Calculated properties

Calculations on the (121) Mg₃Ta₂O₈ surface (I4₁/a) with r²SCAN yield a surface energy γ of 1.01 J m⁻².